Simulation summary

compound; system; method; remark; ΔEB(Ga 2p) with respect to the pristine-film Ga average [eV]
amorphous InGaZnO4 (cooled at 270 K/ps); "Ga atom (neighbours O at 1.84, 1.90 and 1.92 Å; H at 1.61 Å; nearest metal Zn at 3.08 Å; 1.62 Å from the defect) at an O vacancy holding two H (charge 0; as two H on metals; the missing O was bonded to 2 Ga and 1 Zn; nearest metals Zn at 1.8 Å, Ga at 2.0 Å, Ga at 2.2 Å, In at 3.6 Å and Zn at 3.7 Å)"; LAK ΔSCF on r2SCAN geometries; "not checked against measurements; a learned potential made the glass; includes a lasting rearrangement of the glass"; 0.03